{"compound": "reaction Ru(EtCp)* → Ru(cyclo[C(CHCH3)CHCHCHCH])* + H* on Ru(0001)", "method": "RPBE//rev-vdW-DF2", "remark": "this method puts whole depositions too far uphill", "reaction energy for separately adsorbed reactants and products [eV]": 0.87}